Computed values

When a two-dimensional (2D) nanosheet of Nb2SSe3Ta2Te4 is calculated with PBE+rVV10L (remark: doubtful: it includes the strain energy of another functional's geometry), the alloy formation energy referenced to the corresponding TaNbSe2Te2 and TaNbS2Te2 sheets is -0.737 meV atom⁻¹. When a two-dimensional (2D) nanosheet of NbSSeTaTe2 is calculated with DFT (PBE), the alloy formation energy referenced to the corresponding TaNbSe2Te2 and TaNbS2Te2 sheets is -1.450 meV atom⁻¹.